Calculated properties

bare TiN(100), reaction HfCl4 → HfCl3* + Cl* at a full inhibitor layer of butanal (bound by butanal → C4H7O* + ½ H2; 5.6 per nm²), less one molecule per cell,, 1.78 nm² cell, gas at 10 Pa; transition-state theory on r²SCAN+rVV10 (remark: not checked against measurements; from a constrained structure, not a true saddle; other bonds change too; with estimated vibrations); log10(k_−1/s⁻¹) for the reverse step at 250 °C 0.2; log10 of the one-way (forward) rate per site in s⁻¹ at 250 °C, with no reverse reaction 4.0